HSE06 on r²SCAN geometries predicts that GaN (P63mc) with Zr on 2.78% of the Ga sites (1.2×10²¹ cm⁻³) (periodic array of neutral dopants, at the undoped r2SCAN lattice, no spin-orbit coupling) (remark: not checked against measurements) has a mean energy of the second-lowest Zr d level in the conduction band above the valence band edge of 5.67 eV, a lower edge of the second-lowest Zr d resonance in the conduction band relative to the valence band maximum of 5.67 eV, a highest energy of the second Zr d-like level from the bottom in the conduction band above the top of the valence band of 5.67 eV, an electron filling of the second-lowest Zr d-derived level in the conduction band of 0.0 % and a fraction of the second-lowest Zr d conduction-band state localized on Zr of 47 %.